| Crystal | Case | Theory | Activation barrier from the adsorbed reactant [eV] | Energy of the transition state relative to the gas-phase reactant [eV] | Energy of the transition state less that on the clean surface, both relative to the gas [eV] |
|---|---|---|---|---|---|
| the reaction Rh(hfac)(CO)2* → Rh(CF3C(O)CC(CF3)O)(CO)2* + H* on Rh(111) precovered with 0.6 hfac per nm² | 1.57 nm² cell, hfac: hexafluoroacetylacetonate | RPBE//rev-vdW-DF2 | 1.13 | 1.18 | 0.31 |